RbNa5As2 in Immm / GGA-PBEsol / formation energy -0.35 eV per atom
Lu3CAs in Cmcm / GGA-PBEsol / formation energy -0.82 eV per atom
CoGe2 in C2/m / r²SCAN / formation energy 0.04 eV per atom
Ir2Co2RhAl5 in C2/m / r²SCAN (remark: doubtful: it includes the strain energy of another functional's geometry) / formation energy -0.88 eV per atom
SrIrPd in Imma / GGA-PBEsol / formation energy -0.39 eV per atom
NpCuPO in P4/nmm / r²SCAN (remark: doubtful: it includes the strain energy of another functional's geometry) / formation energy -1.73 eV per atom
La2Pd3CuIn4 in P-4m2 / rMS-RPBEl (remark: doubtful: it includes the strain energy of another functional's geometry) / formation energy -0.61 eV per atom
Cs2RuCl2Br4 in I4/mmm / SevenNet-0 (machine-learned potential) (remark: doubtful: it relaxed to a cell whose proportions differ from the given one's by over 8%) / formation energy -1.22 eV per atom